Simulation summary

Compound; Space group; Method; Result; experimental value
ZrZnGe(112) surface; Pnma; DFT (r2SCAN); surface energy γ 1.31 J m⁻²; -
Nb3Ag; Pm-3n; DFT (r2SCAN); "crystallographic density D_x 9.00 g/cm3; cohesive energy 5.35 eV per atom; density of states at the Fermi level 1.202 per eV per atom"; -
KB2C4N; P1; r2SCAN+rVV10; magnetization M 0.00 μB/atom; -
gamma-Fe(111) surface; -; DFT (r2SCAN); work function 4.80 eV; Fe (γ, Fm-3m): work function 4.31 eV (thermionic)